Computed values

[HSE06 hybrid DFT] Zn2SiO4 phase III, inner-shell 1s electrons of O atoms: binding energy from the valence band top = 527.53 eV
[HSE06 hybrid DFT] SiO2 (No. 122), inner-shell 1s electrons of O atoms: binding energy from the valence band top = 527.89 eV
[HSE06 hybrid DFT] Cu2MgSiS4 (Pmn21), Mg 2p3/2 core level: binding energy from the valence band top = 49.97 eV
[r2SCAN meta-GGA] SrBi2O6 (P-31m), Sr 3d core level, reference: strontium, in space group 225: binding energy from the valence band top = 130.77 eV, binding energy shift = -3.43 eV, initial state part of the shift = -5.32 eV, screening part of the shift = 1.90 eV